Computed values

crystal, system, method, remark, ν̃_harm [cm^-1]
"SiO₂(101) (α-cristobalite, 4.9 single silanols/nm²)", "band of the O-H stretch of hydrogen-bonded OH bonded to Hf and Si (one mode per cell) at the reacting site before the step O-HfBr3* + NH3 → O-HfBr2(NH2)* + HBr (earlier: HfBr4 binds at O-H and loses Br as HBr), 1.6 nm² cell", HSE06-D3(BJ), such values missed their lab check in r2SCAN+rVV10, 3635